[HSE06] Ag2Rh5 (I4/mmm), +3% uniaxial strain along [001]: density of states within about 0.2 eV of the Fermi energy = 0.704 states/eV per atom, strain energy = 6.781 meV/atom, uniaxial stress (+ tensile, − compressive) = 4.906 GPa
[WC] MgLuCu3Ag (R3m): density of states within about 0.2 eV of the Fermi energy = 0.497 states/eV per atom
[HSE06] ZnSi (P2_1/m): density of states within about 0.2 eV of the Fermi energy = 0.173 states/eV per atom
[optB88-vdW] HfW2MoSi4 (Pm): density of states within about 0.2 eV of the Fermi energy = 0.462 states/eV per atom
[HSE06] InBiOTe (Cmme), at 1.5 GPa: density of states within about 0.2 eV of the Fermi energy = 0.343 states/eV per atom
[MGGAC] Au3CuAg2 (C2/m): density of states within about 0.2 eV of the Fermi energy = 0.256 states/eV per atom
[BEEF-vdW] Ti2MoPt (Fm-3m): density of states within about 0.2 eV of the Fermi energy = 0.450 states/eV per atom, average electron speed at the Fermi level = 3.203 10⁵ m/s
[r2SCAN] Pt3Zn (Cmmm): density of states within about 0.2 eV of the Fermi energy = 0.672 states/eV per atom, average electron speed at the Fermi level = 5.400 10⁵ m/s, direction-averaged Drude plasma frequency = 7.152 eV, product of resistivity and electron mean free path, averaged over directions = 6.560 10⁻¹⁶ Ω m²
[r2SCAN] GaAlNP (P222_1) (remark: doubtful: the average over energy may be far from the value at the Fermi level itself, and can even change the other way): density of states within about 0.2 eV of the Fermi energy = 0.046 states/eV per atom
[HSE06] Hf3Zn2Sn (P4/mmm): density of states within about 0.2 eV of the Fermi energy = 0.583 states/eV per atom
[r2SCAN] Ba4ZnAl (P4/mmm) (remark: doubtful): density of states within about 0.2 eV of the Fermi energy = 0.730 states/eV per atom
[AM05] AuNiSb2 (P-3m1): density of states within about 0.2 eV of the Fermi energy = 0.420 states/eV per atom, average electron speed at the Fermi level = 7.109 10⁵ m/s